## missing O atom near the interface of amorphous ZrO<sub>2</sub> with amorphous Al<sub>2</sub>O<sub>3</sub>, 1.7 Å into the amorphous ZrO2 from interface 2, at a site bonded to 1 Al + 2 Zr
hybrid DFT (HSE06) results
remark: one site in one model; shallow levels aren't counted; a nearby site is lower; a lower state of another sort isn't counted; includes a wider rearrangement of the stack; the carrier is trapped on other atoms nearby; a lower structure may be missing
equilibrium charge state for E<sub>F</sub> = E<sub>VBM</sub> of a-ZrO<sub>2</sub>: 2 e
stable charge state at the CBM of amorphous ZrO<sub>2</sub>: 0.00 e

## missing O atom near the interface of amorphous ZrO<sub>2</sub> with amorphous SiO<sub>2</sub>, 0.3 Å into the amorphous ZrO2 from interface 1, at a site bonded to 1 Si + 1 Zr
DFT (r2SCAN) results
remark: one site in one model; shallow levels aren't counted; a lower structure may be missing
equilibrium charge state for E<sub>F</sub> = E<sub>VBM</sub> of a-ZrO<sub>2</sub>: 2 e
stable charge state at the CBM of amorphous ZrO<sub>2</sub>: 0.00 e